Computed values

Formula	Symmetry	Case	Functional	Result
LaYPd2	P4/mmm	-	hybrid DFT (HSE06)	DOS within ~0.2 eV of E<sub>F</sub> 0.622 states/eV per atom; mean Fermi velocity ⟨v<sub>F</sub>⟩ 6.118 10⁵ m/s
trigonal MoNb<sub>2</sub>AlC<sub>2</sub>	#156	-	DFT (r2SCAN)	formation energy per atom -0.46 eV/atom
triclinic SnGe<sub>7</sub>Si<sub>4</sub>	#1	-0.8% biaxial strain in the (001) plane	DFT (PBEsol)	cell volume per atom 22.3 Å3/atom
rhombohedral B<sub>3</sub>N<sub>2</sub>Sb	#155	-	TPSS	conduction-band effective mass 0.86 m_0